Simulation summary

At the G0W0 from r²SCAN, with spin-orbit coupling where it matters, averaged at 300 K, over all directions level, BaBe2O4Zn (P-62c, hexagonal) shows a mean electron mass by G0W0 of 0.647 mₑ.
According to G0W0 from r²SCAN, with spin-orbit coupling where it matters, averaged at 300 K, over all directions, gallium sesquitelluride (Cc, monoclinic) has a mean electron mass by G0W0 of 0.302 mₑ.
According to G0W0 from r²SCAN, with spin-orbit coupling where it matters, averaged at 300 K, over all directions, Ba4O12Ti3Zr (I4mm, tetragonal) has a mean electron mass by G0W0 of 0.677 mₑ.
At the G0W0 from r²SCAN, with spin-orbit coupling where it matters, averaged at 300 K, over all directions level, AgAlGeSe4 (I-4, tetragonal) shows a mean electron mass by G0W0 of 0.24 mₑ.